Calculated properties

r2SCAN+rVV10 run on TMGa on the bare InAs(110) surface, adsorbed without dissociation, 0.64/nm² finished: shortest bond from adsorbate Ga to surface As = 2.65 Å, largest change in Ga-C bond length on adsorption = 0.051 Å